Calculated properties

trigonal Ca18Ac9P8NBr36 (P3m1) was studied in r²SCAN, where its net magnetic moment μ equals 0.00 μB per atom.
Within r²SCAN, hexagonal ordered Hg0.25Zn0.75 (P6_3/mmc) is found to have a net magnetic moment μ of 0.00 μB per atom.